Calculated properties

| compound | space group | functional | remark | top optical phonon [cm-1] |
|---|---|---|---|---|
| Mg₄IrAgGe₂ | No. 187 | PBEsol | without LO-TO splitting | 329 |